At the PBEsol (partly with r2SCAN force constants) + T-matrix and Boltzmann transport level, a Ga_B center in cubic boron monoarsenide (uncharged) (remark: the same calculation in r2SCAN missed its lab check) shows a lattice thermal conductivity (LTC) with 1 × 10^17 defects/cm^3 at T = 300 K of 1240 W/m-K, a κ_L at 300 K with 1 × 10¹⁸ defects/cm³ of 1090 W/m-K, a phonon contribution to the thermal conductivity at 300 K with 1 × 10¹⁹ defects per cm³ of 570 W/m-K, a lattice thermal conductivity (LTC) with 1 × 10^20 defects/cm^3 at T = 300 K of 176 W/m-K and a lattice thermal conductivity at 300 K for a defect concentration of 1 × 10²¹ cm⁻³ of 61.3 W/m-K.
According to r2SCAN + T-matrix and Boltzmann transport, a Sn_C center in 4H-carborundum (4H structure, h site of the C sublattice, defect charge +2, scattering by free carriers omitted, mean over directions) (remark: this method missed its lab check on dopants that give free carriers; the defect's scattering is probably a little low; rough, as it's largely extrapolated to long waves; rough, as its electronic state depends on the k-points) has a lattice thermal conductivity at 300 K for a defect concentration of 1 × 10²¹ cm⁻³ of 32.5 W/m-K.
According to r2SCAN + T-matrix and Boltzmann transport, As on P's site in zinc-blende InP (F-43m) (neutral, 1e20 defects/cm³) (remark: this method missed its lab check) has a lattice thermal conductivity at 300 K with a boundary scattering length of 20 nm of 4.65 W/m-K, a lattice thermal conductivity at 300 K with a boundary scattering length of 100 nm of 11.8 W/m-K and a lattice thermal conductivity at 300 K with a boundary scattering length of 1000 nm of 26.5 W/m-K.
According to r2SCAN + T-matrix and Boltzmann transport, a Cl_O center in magnesium monoxide (q = +1, without phonon-carrier scattering) (remark: this method missed its lab check on dopants that give free carriers; the defect's scattering is probably a little low) has a lattice thermal conductivity (LTC) with 1 × 10^17 defects/cm^3 at T = 300 K of 53.8 W/m-K, a κ_L at 300 K with 1 × 10¹⁸ defects/cm³ of 53.6 W/m-K, a phonon contribution to the thermal conductivity at 300 K with 1 × 10¹⁹ defects per cm³ of 52.2 W/m-K, a lattice thermal conductivity (LTC) with 1 × 10^20 defects/cm^3 at T = 300 K of 43.4 W/m-K and a lattice thermal conductivity at 300 K for a defect concentration of 1 × 10²¹ cm⁻³ of 25.7 W/m-K.